Calculated properties

| Crystal | System | Method | Remark | Result |
|---|---|---|---|---|
| monoclinic hafnium(IV) oxide | Ca-C pair (Ca_{Hf}–C_{O}), most favourable atomic arrangement for each defect charge | r2SCAN | the supercell may bias an open shell's anisotropy; not checked against measurements | lowest eigenvalue of the elastic dipole tensor in charge state -1, with the Fermi level at the VBM (positive for lattice expansion) 6.8 eV; intermediate principal double-force moment of the defect (elastic dipole, positive = expansive), charge -1, Fermi level at the top of the valence band 14.9 eV; highest principal component of the elastic dipole tensor, P_max (charge state -1, Fermi level at the valence band maximum, positive for expansion of the host) 23.3 eV |
| Ge dangling bond with three Ge back-bonds in the near-interface region of Ge(001) covered by Al2O3 | 0.6 Å into the Ge from interface 2, the lower (001) face of Ge against Al2O3, total charge 0, reaction: Ge-H → bare Ge + H in a nearby bond | r2SCAN | one path at one site in one model; not checked against measurements | activation barrier in the forward direction 1.94 eV; energy of the transition state relative to the final state 0.71 eV; energy change of the reaction (products minus reactants) 1.23 eV |
| wurtzite gallium mononitride | Mn-Mg pair (Mn_{Ga}–Mg_{Ga}), -1 charge state, spin-2, near-Cs symmetry | PBEsol on HSE06 geometries | - | total gallium spin population 0.15 electrons; total magnesium spin population 0.00 electrons; total manganese spin population 3.54 electrons; total nitrogen spin population 0.30 electrons |
| bixbyite yttrium sesquioxide | Bi substituting for Y (Bi_{Y}), on Y bonded to 6 O at 2.28 Å on average, magnetization 1 μB per cell at charge -1 and 0 μB per cell at charge -2, not the lowest-energy form at charge -1 | HSE06 | one charge is never the lowest (negative U) | double acceptor level (2-/-) above Ev 4.41 eV; double acceptor level (2-/-) below Ec 1.25 eV |
| sapphire (aluminum(III) oxide) | La-Ge pair (La_{Al}–Ge_{Al}), charge 0, spin 1/2, about C1 symmetry, nucleus: O with 3 Al at 1.87 to 2.00 Å and 1 Ge at 2.15 Å, 2.15 Å from the atom with the most spin | HSE06 | this charge is never the stable one | PAW-sphere p spin population of the atom 0.041 electrons |
| silver interstitial in amorphous SiOCN with 11% hydrogen | net charge -1, Fermi energy at midgap, cell average over ground-state sites | r²SCAN+rVV10 on r²SCAN geometries | not checked against measurements; the glass is a bond-switching model | dissolution energy relative to bulk Ag 2.19 eV; incorporation energy relative to an isolated Ag atom -0.98 eV |
| free-standing 2H-MoS2 monolayer with an adsorbed As atom | - | HSE06 | the same atoms are lower as another defect; not checked against measurements | binding energy of the free neutral atom to the sheet (positive if bound) 0.08 eV |
| a 3-atom Zn cluster on bare C54-TiSi2(001) | lowest form found, including any reaction with the surface | RPBE | the same calculation in r2SCAN+rVV10 missed its lab check; may include a change of the surface itself; it reacts with the surface, and a lower structure may well be missing; the thin slab distorts; the surface is metastable, as it has a lower form | energy gain per atom on clustering of isolated adatoms (positive if clustering is favourable) -0.16 eV |